Calculated properties

- B$_3$AlP$_3$As in No. 25: GGA-PBEsol energy of formation -0.21 eV per atom
- Zn$_2$MgBa in No. 160, -2% uniaxial strain along [0001]: r²SCAN (remark: doubtful) energy relative to the unstrained cell 1.702 meV/atom